First-principles data

Ni5Cu3In4 (P3m1), +2% uniaxial strain parallel to [0001]
functional: PBEsol
average transverse strain: -0.508 %